Simulation summary

1. the aqueous cleavage of the Si-Si bond of SiF3-SiH2PH2 (a cluster model of phosphorus-doped silicon) by HF2⁻, 3 further explicit waters, etchant at 1 mol/L, associative path: ωB97M-V/SMD//B3LYP-D4 (remark: this method missed its lab check; no saddle was found, so a constrained structure stands in for it) TS1 electronic energy relative to the free reactants (Si-F bond forms) -28.2 kJ/mol
2. Si–O bond cleavage in SiF3-OSiH3 (a cluster model of SiO2) by HF in aqueous solution, microsolvated by 6 extra waters, 1 mol/L etchant, associative route: ωB97M-V/SMD//B3LYP-D4 (remark: this method missed its lab check; no saddle was found, so a constrained structure stands in for it) TS1 electronic energy relative to the free reactants (Si-F bond forms) -29.0 kJ/mol
3. aqueous cleavage of the Si-H bond of SiF3-H by F⁻ with NH4⁺, 3 additional explicit water molecules, 1 M preassociated etchant, associative pathway: ωB97M-V/SMD//B3LYP-D4 (remark: this method missed its lab check; no saddle was found, so a constrained structure stands in for it) TS1 electronic energy relative to the free reactants (Si-F bond forms) -21.0 kJ/mol
4. aqueous reaction of the OH⁻ ion with GeF3–OSi(OH)3 (a molecular model of germanium silicate) to cleave the Ge–O linkage, microsolvated by 3 extra waters, 1 mol/L etchant, associative route: ωB97M-V/SMD//B3LYP-D4 (remark: this method missed its lab check; no saddle was found, so a constrained structure stands in for it) TS1 electronic energy relative to the free reactants (Ge-O bond forms) -102.4 kJ/mol
5. Ge-O bond cleavage of Ge(OH)F2-OSiH3 (model of SiGe oxide) by H2O2 in water, O-O bond of the H2O2 preserved, microsolvated by 3 extra waters, 1 mol/L etchant, associative route: ωB97M-V/SMD//B3LYP-D4 (remark: this method missed its lab check; no saddle was found, so a constrained structure stands in for it) TS1 electronic energy relative to the free reactants (Ge-O bond forms) -34.2 kJ/mol